Simulation summary

Calculations on tetragonal Ba2Na2O5Zr (No. 123) with DFT-r2SCAN yield a volumetric mass density of 5.01 g/cm3, a formation energy ΔEcp relative to the most competing phases of 113 meV atom⁻¹ and a crystal binding energy relative to isolated atoms of 5.29 eV atom⁻¹.
With r²SCAN+rVV10, we obtain for orthorhombic Br4MgTl2 (No. 65) a volumetric mass density of 4.79 g/cm3, a formation energy ΔEcp relative to the most competing phases of 77 meV atom⁻¹ and a crystal binding energy relative to isolated atoms of 2.99 eV atom⁻¹.
With r²SCAN+rVV10, we obtain for trigonal AlO8ReW (No. 156) a volumetric mass density of 5.57 g/cm3 and a crystal binding energy relative to isolated atoms of 6.18 eV atom⁻¹.
With DFT-r2SCAN, we obtain for ScFe2Ga (I4/mmm) a volumetric mass density of 6.36 g/cm3, a formation energy ΔEcp relative to the most competing phases of 245 meV atom⁻¹, a crystal binding energy relative to isolated atoms of 4.15 eV atom⁻¹ and a N(EF) of 0.55 per eV per atom.